First-principles data

We ran PET-OMAD-S (machine-learned potential) on cubic CS2 (space group No. 205) (remark: doubtful: it includes the strain energy of another functional's geometry) and found that its total-energy difference E − E_Cmce is 1218 meV atom⁻¹.

When rhombohedral Sr2AuO2I (space group No. 166) is calculated with DFT-PBEsol, the εs is 8.7.